Crystal  Space group  Functional  Result
Zr2PtAl3  R-3m, #166  r²SCAN  enthalpy of formation -0.89 eV per atom
(011)-oriented Ba2Ru7O18 surface  P-1, #2  r²SCAN  surface energy σ 1.00 J/m²